First-principles data

Crystal; Space group; Method; Refractive index extrapolated to infinite wavelength; ion-clamped dielectric constant; RI at 589 nm; Long-wavelength birefringence; Double refraction for 589 nm light; Abbe value
Sr3GeO5; I4/mcm; r²SCAN shifted to the HSE06 gap; 1.81; 3.29; 1.84; 0.009; 0.010; 46